Formula & Symmetry & System & Theory & Remark & top zone-centre optical mode [cm⁻¹] \\
\hline
tetragonal Ni2O6Y3 & I4/mmm & - & MACE-MPA-0 (machine-learned potential) & without LO-TO splitting & 486 \\
rhombohedral CdPb4STe4 & R3m & sheared by +1.2% between the [11-20] and [1-100] axes & HSE06 & without LO-TO splitting & 192 \\
SrIn2I4 & C2/m & - & rVV10 & without LO-TO splitting & 129 \\
SrPtPb3 & I4mm & at 5 GPa & MACE-MPA-0 (machine-learned potential) & without LO-TO splitting & 164 \\
monoclinic BaO3PtSr & C2/m & - & PBEsol & without LO-TO splitting & 621 \\
HfGa2 & Cmcm & - & HSE06 & without LO-TO splitting & 229 \\
tetragonal Br4Cu2Zn & P-42m & pressure: 4.5 GPa & PBEsol+D3(BJ)-ATM & without LO-TO splitting & 244 \\
CsCl-type CoFe & - & biaxially strained by -3% in the (111) plane, cell otherwise fixed & PET-OMat-S (machine-learned potential) & without LO-TO splitting & 275 \\
InAlP2 & P-4m2 & - & PBEsol & without LO-TO splitting & 422 \\
Co2NiGe2 & R3m & - & PBEsol & without LO-TO splitting & 280 \\
CsPbBr3 & R-3c & +3% biaxial strain in the (0001) plane, other dimensions held & MACE-MPA-0+D3(BJ) (machine-learned potential) & without LO-TO splitting & 142 \\
rhombohedral Cl6GeLi2Pb & R3 & - & HSE06 & without LO-TO splitting & 304 \\